r2SCAN+D3(BJ) gives ThAg2Br6 [P-31m] a density of 5.590 g/cm³, a mean distance to the nearest neighbour of 2.861 Å, a lattice constant a of 6.991 Å, a lattice constant c of 6.507 Å and a mean distance from the Ag site to its 6 nearest neighbours of 2.878 Å.

BEEF-vdW predicts that Ta2Nb2CN3 [Amm2] has a density of states within about 0.2 eV of the Fermi level of 0.419 states/eV per atom.

optB88-vdW predicts that Pb4Se2STe [Cmmm] (remark: doubtful: it includes the strain energy of another functional's geometry) has an energy of mixing from Pb4Se3Te and Pb4S3Te in the Cmmm structure of -7.324 meV/atom.

WC predicts that Sc3InN4 [Pm-3m] (-2% uniaxial strain along [111]) has a calculated band gap of 0.37 eV.

DFT-r2SCAN gives Sr4Ba3O7 [Immm] a lattice constant a of 3.763 Å, a lattice constant b of 5.337 Å, a lattice constant c of 26.47 Å, a density of 5.465 g/cm³ and a mean distance to the nearest neighbour of 2.609 Å.

DFT-PBEsol predicts that NbRh2 [Fd-3m] has a volume of 15.2 Å³/atom.

PET-OMAD-S (machine-learned potential) predicts that In4PSb3 [R3m] has a bulk modulus of 45 GPa.

DFT-r2SCAN gives MoP [P-6m2] a density of states within about 0.2 eV of the Fermi level of 0.376 states/eV per atom and a mean Fermi velocity of 6.365 10⁵ m/s.

r2SCAN+D3(BJ) predicts that TaWS2Se2 [P-6m2] has a volume of 20.0 Å³/atom.

DFT-r2SCAN predicts that Cu4ZnS4Te [I-4] (remark: without LO-TO splitting) has a highest zone-center phonon of 327 cm-1.

MACE-MPA-0 (machine-learned potential) predicts that Ni3Ta8C [P422] has a lowest optical phonon at the zone centre (negative if imaginary) of -65.82 cm⁻¹.

DFT-PBEsol predicts that CuTaZrHf [I4/mmm] has a calculated band gap of 0.00 eV.